crystal & case & theory & shortest Si-Ir bond length between adsorbate and surface [Å] & shortest N-Ir bond length between adsorbate and surface [Å] & shortest H-Ir bond length between adsorbate and surface [Å] \\
\hline
trisilylamine adsorbed on bare Ir(111) & coverage 0.98 per nm², reacted: split into Si3NH3 (on Ir) and 6 × H (on Ir), 6 Si-H bonds opened & r²SCAN+rVV10 & 2.31 & 2.20 & 1.59 \\